First-principles data

| Compound | Symmetry | System | Theory | Remark | Result |
|---|---|---|---|---|---|
| zb-Zn<sub>0.67</sub>Mg<sub>0.33</sub>O:Be with Be on 8.33% of cation sites | - | stress-free, Zn<sub>28</sub>Mg<sub>16</sub>Be<sub>4</sub>O<sub>48</sub> SQS supercell, one configuration | r2SCAN+rVV10 | not checked against measurements | energy relative to the wurtzite phase 21.7 meV per formula unit |
| wurtzite Al0.67Sc0.33N with B on 16.7% of the cation sites | - | stress-free, one quasi-random Al24Sc16B8N48 cell, uniform polarization reversal through the layered hexagonal structure | HSE06 on r2SCAN+rVV10 geometries | - | computed VBM–CBM gap (at the transition state) 2.21 eV |
| InGaZnO<sub>4</sub> (amorphous, low density, 5.53 g/cm³) | - | Zn atom (bonded to 5 O; 3.70 Å from the defect) at interstitial H (charge +1; as a hydroxyl; nearest metals Zn at 2.4 Å, Ga at 2.6 Å, Ga at 2.6 Å, In at 3.1 Å and Zn at 3.2 Å) | LAK on r2SCAN geometries | such values missed their lab check; a learned potential made the glass | electric quadrupole interaction constant C_Q(⁶⁷Zn) -21.0 MHz |
| bismuth at the coincidence-lattice interface of copper (111) with the nitrogen-terminated (111) face of TiN | - | Γ = 1/0.66 atoms/nm², 4:3 interface supercell, twisted by 30°, TiN lattice strained -2.4% and -2.4% | PBEsol | not checked against measurements; an idealized interface, with no sites tried inside the TiN | impurity segregation energy from substitutional solution in bulk copper, energetically most favourable site (negative if bound) 0.10 eV |
| zinc-blende GeSi | F-43m | interstitial F, ordered model, charge -1 | HSE06 | - | shortest F–Si interatomic distance 1.87 Å; F–Si stretching force constant for the nearest Si atom 1.6 eV/Å²; F–Si distance (2nd to 4th nearest Si atoms) 2.51 Å; bond-stretching force constant between fluorine and each of its 2nd to 4th closest silicon atoms -0.3 eV/Å²; d_F–Ge (3 nearest Ge) 2.73 Å; k<sub>stretch</sub>(F–Ge) for the 3 nearest Ge atoms 2.0 eV/Å² |
| Si on an inner site of N in free-standing monolayer WSi2N4 | - | - | HSE06 | the same atoms are lower as another defect; such values missed their lab check | (-1/0) charge transition level above the VBM 0.59 eV; (-1/0) charge transition level below the CBM 2.05 eV; (0/-1) transition level referenced to vacuum -4.89 eV |
| COH* dissociation into OH* and C* on the Al/Ir-terminated IrAl(110) surface | - | - | RPBE//rev-vdW-DF2 | - | E<sub>TS</sub> − E<sub>IS</sub>, with the adsorbed reactant as initial state 1.08 eV |
| amorphous oxide with a metal composition of In:Ga:Zn = 3:2:1 | - | Ga atom (bonded to 4 O; 2.63 Å from the defect) at interstitial H (charge +1; as a hydroxyl; nearest metals In at 2.4 Å, In at 2.6 Å, Ga at 2.6 Å, Ga at 2.6 Å and Zn at 2.7 Å) | LAK on r2SCAN geometries | such values missed their lab check; a learned potential made the glass | ⁷¹Ga quadrupolar coupling constant C_Q -16.3 MHz |
| Si(CH<sub>3</sub>)<sub>3</sub>–OSiH<sub>3</sub> + HF (aqueous Si–O cleavage, low-k organosilicate cluster model) | - | with 3 extra explicit water molecules and 1 M etchant, via an associative route | r2SCAN-D4/SMD//B3LYP-D4 | this method missed its lab check | Gibbs free energy of association of the separated reactants into the reactant complex at 25 °C 27.2 kJ mol⁻¹; G<sub>rel</sub> of the intermediate (adduct, 25 °C, separated reactants as reference) 102.2 kJ mol⁻¹; Gibbs free energy of the product complex relative to the separated reactants at 25 °C 18.3 kJ mol⁻¹ |
| a free-standing (011) film of 5 cation layers cut from monoclinic (P21/c) ZrO2 | - | bare | HSE06 on r2SCAN+rVV10 geometries | not checked against measurements | γ<sub>surf</sub> (mean of both faces) 1.63 J/m^2; energy with respect to the bulk monoclinic (P21/c) phase 769.9 meV per cation; abs(E<sub>vac</sub>(top face) − E<sub>vac</sub>(bottom face)) 0.40 eV |
| amorphous In-Ga-O with In:Ga = 1:5 | - | O atom (bonded to 3 Ga; 2.95 Å from the defect) at an O vacancy holding two H (charge 0; as two H on metals; the missing O was bonded to 3 Ga; nearest metals Ga at 2.0 Å, Ga at 2.0 Å, Ga at 2.5 Å, Ga at 3.2 Å and Ga at 3.6 Å) | r2SCAN | such values missed their lab check; a learned potential made the glass | ¹⁷O quadrupole coupling constant (C_Q) 4.60 MHz; η<sub>Q</sub> 0.75 |
| clean (110) surface of tungsten | - | C atom (in C8H23HfN4; bonded to 2 H and N, and to 3 W of the surface) of reacted Hf(NMe2)4 (split into C8H23HfN4 (on W) and H (on W)), θ = 0.88 nm⁻² | r2SCAN+rVV10 | other products may be lower | minimum C–H bond length 1.11 Å; longest C-H bond distance 1.13 Å; length of the C–N bond 1.47 Å; min. C-W bond length (to surface) 2.34 Å; max. C-W bond length (adsorbate-substrate) 2.45 Å; height above the topmost non-hydrogen atom of the adsorbate-free surface 1.8 Å |
| θ-Al<sub>2</sub>O<sub>3</sub> | - | oxygen vacancy defect, charge +1, spin 1/2, on the O site with 3 Al at a mean 1.83 Å, about Cs symmetry, nucleus: O with 3 Al at 1.76 to 1.84 Å, 3.42 Å from the atom with the most spin, mean of 2 alike | r2SCAN on HSE06 geometries | this charge is never the stable one | electric quadrupole interaction constant eQV_zz/h of O-17 4.12 MHz; net spin within the atom's Voronoi cell 0.026 electrons |
| amorphous In<sub>2</sub>O<sub>3</sub> (a-In<sub>2</sub>O<sub>3</sub>) | - | O atom (bonded to 4 In at 2.17 to 2.36 Å), quenched sample no. 4, free of defects | HSE06 on r2SCAN geometries | such values missed their lab check; a learned potential made the glass | ¹⁷O quadrupole coupling constant (C_Q) 2.71 MHz |
| isolated neutral Re–Hg atom pair | - | classical trajectories on the repulsive branch of the lowest potential curve found, Hg impinging on stationary Re, laboratory impact energy | scalar-relativistic r2SCAN | not checked against measurements | nuclear stopping cross section per target atom at a projectile energy of 208 eV 601 eV Å²; nuclear stopping cross section per target atom at a projectile energy of 623 eV 1180 eV Å²; nuclear stopping cross section per target atom at a projectile energy of 2077 eV 2350 eV Å²; nuclear stopping cross section per target atom at a projectile energy of 6232 eV 4140 eV Å² |
| 2nd TS of Al-N scission in AlN wet etching (etchant HF, water solvent, cluster model Al(OH)<sub>2</sub>(H<sub>2</sub>O)-NHAl(OH)<sub>2</sub>(H<sub>2</sub>O)) | - | 3 further explicit waters, etchant at 1 mol/L, a path on which the metal first binds the new group; at this point: Al-N breaks | B3LYP-D4/C-PCM | - | Al–N distance to the leaving group 3.039 Å; imaginary frequency (absolute value) 109 1/cm |